DFT results

Task: estimate the rSCAN result for PbZnTe2 in R3m.
Answer: calculated band gap 0.96 eV

Task: estimate the r2SCAN result for Mg3Hg2ZnTe6 (magnesium mercury zinc telluride) in Cm.
Answer: calculated smallest direct gap 1.269 eV

Q: What does HSE06+D3 give for carbon disulphide in Pa-3 (+1.6% biaxial strain in the (001) plane)?
A: The calculated band gap is 4.39 eV.

Task: estimate the r2SCAN result for CsRb2ReO4 (cesium rubidium rhenium oxide) in I-42m.
Answer: calculated band gap 2.04 eV

Task: estimate the SevenNet-l3i5 (machine-learned potential) result for AuScO2 (gold scandium oxide) in R-3m.
Answer: shear modulus (Hill average) 35.09 GPa, Young's modulus (Hill average) 96.69 GPa, elastic constant C11 171.9 GPa, elastic constant C12 76.77 GPa, elastic constant C13 114.4 GPa and elastic constant C33 306.1 GPa

Q: What does PBEsol give for YAuO2 (yttrium gold oxide) in P6_3/mmc (+3% uniaxial strain along [11-20]) (remark: without LO-TO splitting)?
A: The highest zone-center phonon frequency is 682 cm-1.

Q: What does r2SCAN give for Ir3AgCu4 intermetallic in Cm (-1% biaxial strain in the (001) plane)?
A: The density of states within about 0.2 eV of the Fermi level is 1.006 states/eV per atom, the energy relative to the unstrained cell is 2.393 meV/atom and the mean in-plane stress, positive in tension is -2.987 GPa.

Task: estimate the PBEsol result for Pb5SnZnSe7 (lead tin zinc selenide) in R3m (+2% uniaxial strain along [0001], other dimensions held).
Answer: energy relative to the unstrained cell 2.359 meV/atom and uniaxial stress, positive in tension 1.388 GPa

Task: estimate the PBEsol result for W6PtRh in P4/mmm (at 3 GPa).
Answer: volume 15.2 Å³/atom

Task: estimate the r2SCAN result for NaAg2AlCl6 (sodium silver aluminum chloride) in R3 (+2.4% biaxial strain in the (10-10) plane, other dimensions held) (remark: doubtful).
Answer: energy relative to the unstrained cell 4.635 meV/atom

Q: What does HSE06 give for MnCo4Ni4 in I4/mmm?
A: The net magnetic moment is 1.75 μB/atom.

Q: What does PBEsol give for HfCoGe (hafnium cobalt germanide) in Pnma (+4.5% biaxial strain in the (010) plane)?
A: The volume is 15.3 Å³/atom.

Task: estimate the PBEsol result for Mg5Pd3 intermetallic in Cmmm.
Answer: volume 16.7 Å³/atom

Q: What does r2SCAN give for Ru2BiO6 (ruthenium bismuth oxide) in P-31m?
A: The formation energy is -1.14 eV/atom.

Q: What does PBEsol give for Hf2V3Rh intermetallic in R-3m (+1% biaxial strain in the (0001) plane, other dimensions held)?
A: The density of states within about 0.2 eV of the Fermi level is 0.695 states/eV per atom, the energy relative to the unstrained cell is 3.779 meV/atom and the mean in-plane stress, positive in tension is 3.746 GPa.

Task: estimate the HSE06 result for Pt3Cu2 in R-3m (at 10 GPa).
Answer: density of states within about 0.2 eV of the Fermi level 0.467 states/eV per atom

Task: estimate the PBEsol result for FePd2PtNi4 in Pm (remark: doubtful: it relaxed to a cell whose proportions differ from the given one's by over 8%).
Answer: volume 12.3 Å³/atom

Q: What does HSE06 give for Ge2HfO8Ti in I-4 (+1.6% biaxial strain in the (001) plane)?
A: The calculated smallest direct gap is 4.170 eV and the median energy of the optical transitions is 9.369 eV.

Q: What does HSE06@PBE give for Ca2ZrSnS6 (calcium zirconium tin sulfide) in P2_1/c (+1.6% biaxial strain in the (001) plane, other dimensions held)?
A: The calculated smallest direct gap is 1.426 eV.

Task: estimate the TASK result for ClFYb in P4/nmm (remark: doubtful).
Answer: hole mass (harmonic mean over directions) 2.232 m_e

Q: What does PBEsol give for Co3Pt4Cu5 in P3m1 (on the lattice of Co3Ag4Cu5)?
A: The net magnetic moment is 0.48 μB/atom.

Task: estimate the RPA@PBEsol result for MnFePb2 intermetallic in P4/mmm (remark: doubtful: it includes the strain energy of another functional's geometry).
Answer: formation energy 0.45 eV/atom

Task: estimate the SevenNet-l3i5 (machine-learned potential) result for BaSr3Au4Si4 (barium strontium gold silicide) in C2/m.
Answer: bulk modulus 60 GPa

Q: What does HSE06 give for CaO3Sb in R-3 (+3% shear strain between [11-20] and [0001])?
A: The reflectance at 589 nm is 14.54 %, the refractive index at 589 nm is 2.233, the extinction coefficient at 589 nm is 0.000, the refractive index at 193 nm is 2.314 and the extinction coefficient at 193 nm is 0.737.